{"formula": "cyclo[C(CCH3)CHCHCHCH] adsorbed on Co/Si-terminated CoSi2(110)", "xc": "r²SCAN+rVV10//rev-vdW-DF2", "remark": "the same calculation in rev-vdW-DF2 missed its lab check; the surface itself rearranges", "formation energy (against CH4(g) and H2(g)) [eV]": 7.10}
{"formula": "α-cristobalite SiO2(101) with 4.9 single silanols per nm²", "case": "reaction O-AlMeCl* + O3 → O-AlCl(CH2-OOOH)* (oxidant's insertion; following O-H* + AlMe2Cl → O-AlMeCl* + CH4; the grafted Al is bonded to one O and one OH of the surface), 1.63 nm² cell", "xc": "r²SCAN+rVV10", "length of the new C-O bond in the product [Å]": 1.41, "length of the new H-O bond in the product [Å]": 0.97}
{"formula": "SbH2 + rearranged NiPr2⁺ + 2e⁻ channel in the electron ionization of gas-phase SbH2(NiPr2)", "xc": "PBE0-D3(BJ)//ωB97X-D3(BJ)", "remark": "not checked against measurements", "thermochemical threshold energy at 0 K [eV]": 6.52}
{"formula": "gas-phase ion-pair formation e⁻ + W(CO)4(NMe3) → W(CO)3(NMe3)⁻ + CO⁺ + e⁻", "xc": "B2GP-PLYP-D3(BJ)//ωB97X-D3(BJ)", "remark": "not checked against measurements", "thermochemical threshold energy at 0 K [eV]": 15.01}
{"formula": "the gas-phase protolysis Ru(NH2)2F3 + NH3 → Ru(NH2)3F2 + HF", "xc": "CCSD(T)//ωB97X-D3(BJ)", "remark": "the same calculation in ωB97M-V missed its lab check on activation energies; its basis overbinds saddles with such heavy atoms, so the barrier is probably too low", "activation enthalpy at 298 K (from separated reactants, doublet path) [kJ/mol]": 0.2}
{"formula": "transport of a substitutional Cu atom with an accompanying vacancy on the Ru sublattice along the Σ3 (112)[1-10] symmetric tilt grain boundary of CsCl-prototype RuAl", "xc": "DFT-r2SCAN", "remark": "not checked against measurements; a path might leave an antisite behind", "migration barrier (along [11-1]) [eV]": 2.96, "migration barrier in the easiest direction minus the bulk's [eV]": 0.08, "migration barrier in the easiest direction minus the bulk's, plus the segregation energy [eV]": -0.21}
{"formula": "post-reaction complex of the ligand exchange YCl3 + AlI3 → YCl2I + AlClI2 in the gas phase", "case": "spin multiplicity 1", "xc": "r²SCAN-D4//ωB97X-D3(BJ)", "remark": "not checked against measurements", "enthalpy at 298 K relative to the separated reactants [kJ/mol]": -158.1}
{"formula": "gallium zinc oxide (amorphous, 1 Ga per 1 Zn)", "case": "Ga atom (bonded to 4 O; 2.43 Å from the defect) at interstitial H (charge -1; as a hydroxyl; nearest metals Ga at 2.4 Å, Ga at 2.6 Å, Zn at 2.7 Å, Ga at 2.8 Å and Ga at 2.8 Å)", "xc": "HSE06 on r²SCAN geometries", "remark": "such values missed their lab check; a learned potential made the glass; metals trap two of the electrons", "quadrupole coupling C_Q of ⁷¹Ga [MHz]": 20.5}